monoclinic Ca3Ni2Sn3 (C2/m) by DFT-r2SCAN => Ni–Sn nearest-neighbor distance 2.52 angstrom, Ca–Ni nearest-neighbor distance 2.69 angstrom, Ca–Sn nearest-neighbor distance 3.24 angstrom